{"compound": "trigonal Sc2Zr3Te6", "space_group": "P-31m", "method": "r2SCAN+rVV10", "remark": "the magnetic order is undecided", "maximum atomic magnetic moment μ_max [Bohr magnetons]": 0.25, "volume magnetization μ_0M [T]": 0.00, "magnitude of the spin polarization at the Fermi level [%]": 0.00, "magnetic energy difference ΔE = E_other − E_FM (lowest-energy other order) [meV per magnetic atom]": -3}
{"compound": "GdFeO3", "space_group": "Pnma", "method": "r²SCAN", "remark": "the magnetic order is undecided", "maximum atomic magnetic moment μ_max [Bohr magnetons]": 6.85, "volume magnetization μ_0M [T]": 0.00, "magnetic energy difference ΔE = E_other − E_FM (lowest-energy other order) [meV per magnetic atom]": -150, "experiment": "saturation magnetisation = 0.00942 T (orthoferrite (perovskite), 298 K, weak net moment of canted antiferromagnet)"}